Calculated properties

Task: estimate the r²SCAN result for LaAu₄GaAl₈ in I4/mmm.
Answer: formation energy per atom -0.59 eV/atom

Q: What does r²SCAN give for La7Rh2Ge2 in Imm2?
A: The Fermi-level DOS projected onto La 5d orbitals (per eV per La atom) is 0.88, the Fermi-level DOS projected onto La 4f orbitals (per eV per La atom) is 0.085, the Fermi-level DOS projected onto Rh 4d orbitals (per eV per Rh atom) is 0.25, the Fermi-level DOS projected onto Ge 4s orbitals (per eV per Ge atom) is 0.013 and the Fermi-level DOS projected onto Ge 4p orbitals (per eV per Ge atom) is 0.17.

Task: estimate the HSE result for C₃₀H₃₀N₈O₆ in P1̄.
Answer: calculated E_gap 3.53 eV

Task: estimate the r²SCAN result for Sc₂Ti₂N₃ in C2/m.
Answer: DOS(EF) 0.38 per eV per atom

Q: What does r²SCAN give for VWMoMn in F4̄3m?
A: The site-projected magnetic moment of V is -1.45 μB, the site-projected magnetic moment of W is -0.49 μB, the site-projected magnetic moment of Mo is 0.40 μB and the site-projected magnetic moment of Mn is 2.46 μB.

Task: estimate the r²SCAN shifted to the HSE06 gap result for Ho₅ErN₆ in C2/m.
Answer: static index of refraction (electronic only) 3.02, high-frequency dielectric constant ε∞ 9.12, 589 nm refractive index 2.97, Δn(λ → ∞) 0.000, birefringence (λ = 589 nm) 0.008 and direct absorption edge (α = 1 μm⁻¹) 1.38 eV

Q: What does r²SCAN+rVV10 give for RbGaCl₄ (rubidium tetrachlorogallate) in Pnma?
A: The Rb-site Vzz is -2.36 ×10²¹ V/m², the asymmetry parameter of the electric field gradient at Rb is 0.13, the magnitude of the Rb quadrupole coupling constant is 7.62 MHz, the frequency of the uppermost Rb NQR line is 3.82 MHz, the Ga-site Vzz is -0.81 ×10²¹ V/m² and the asymmetry parameter of the electric field gradient at Ga is 0.48.

Q: What does r²SCAN give for Ba2CuAu3Ge4 in P-4m2?
A: The elastic tensor component C11 is 117 GPa, the elastic tensor component C12 is 44.9 GPa, the elastic tensor component C13 is 59.3 GPa, the elastic tensor component C33 is 108 GPa, the elastic tensor component C44 is 34.9 GPa and the elastic tensor component C66 is 26.9 GPa.

Q: What does r²SCAN+rVV10 give for Sn₂SeBrCl in P2/c?
A: The energy above the ground-state hull is 100 meV/atom, the cohesive energy is 3.20 eV/atom, the ρ_calc is 4.55 g/cm3 and the E_form (SOC) is -0.704 eV/atom.

Task: estimate the r²SCAN result for BaSrPd₂Ga₂ in P3̄m1.
Answer: color coordinate L* 83, CIELAB a* -5, colour coordinate b* 11 and colour coordinate C* (CIELAB) 12

Q: What does r²SCAN give for Ag₉ZnIn₂ in P4/mmm?
A: The formation energy per atom is -0.03 eV/atom.

Q: What does r²SCAN+rVV10 give for C₁₂H₁₁N₂O₈V in P2₁/m?
A: The hole effective mass along the a axis is 2.1 m₀ and the hole effective mass along b is 2.5 m₀.

Q: What does r²SCAN give for Ba₂CuTi₂F₁₄ in C2/c?
A: The magnetization is 0.042 T.

Q: What does r²SCAN+U give for BaCo₂(PO₄)₂ in P2₁/c?
A: The modulus of rigidity is 29.0 GPa, the E is 75.9 GPa, the Poisson ratio is 0.31, the ρ_calc is 3.94 g/cm3, the B is 61.7 GPa and the universal anisotropy index A^U is 0.77.

Q: What does r²SCAN give for Zr₃Ir₂PdAl₃ in P6̄2m?
A: The calculated band gap with SOC is 0.00 eV.

Task: estimate the r²SCAN shifted to the HSE06 gap result for K₂TaF₈ in P1̄.
Answer: direct absorption edge (α = 1 μm⁻¹) 4.40 eV, calculated onset–gap separation (E_onset − E_gap) 0.02 eV, direct absorption edge (α = 10 μm⁻¹) 5.36 eV, direct absorption coefficient at 589 nm 0.00 per μm and η_max of an ideal 0.5 μm thick solar cell (direct transitions only) 0.0 %